First-principles data

* V₅Ga₂C₃ (No. 166): LDA net spin moment 0.00 μB per atom
* Ce₃AlN (No. 221): PBEsol net spin moment 0.41 μB per atom
* α-ZnC₂O₄·2H₂O: r2SCAN+rVV10 net spin moment 0.00 μB per atom
* NpRu₂Zn (No. 123): r²SCAN net spin moment 0.43 μB per atom
* HfPd₆Pb (No. 123): r²SCAN net spin moment 0.00 μB per atom
* Ca₃Rh₂Bi₃ (No. 63): r²SCAN net spin moment 0.00 μB per atom
* alpha-germanium telluride (No. 160): r²SCAN net spin moment 0.00 μB per atom
* La2Sn2O7 (Fd-3m): r2SCAN+rVV10 net spin moment 0.00 μB per atom
* PbSi₂₆C₂₇ (No. 216): r2SCANh net spin moment 0.00 μB per atom
* ErCoGa (No. 62): r²SCAN (remark: 4f moments left out) net spin moment 0.00 μB per atom
* CoTeO₄ (No. 14): HSE06 net spin moment 0.00 μB per atom
* ordered Mg₀.₅Zn₀.₅O (No. 62): r²SCAN net spin moment 0.00 μB per atom